{"formula": "α-cristobalite SiO2(101) slab bearing 4.9 single silanols (≡Si-OH) per square nanometer of surface", "case": "band of the Si-O stretch of OH bonded to Si (mixed with the bend of OH bonded to Si; the lower in wavenumber of 2 such; one mode per cell) at the reacting site after the step O-H* + MoCl5 → O-MoCl4* + HCl, cell area 1.6 nm²", "xc": "GGA-PBEsol", "remark": "the product may have lower forms", "mean bond length ⟨r⟩ of the stretching bonds [angstrom]": 1.633}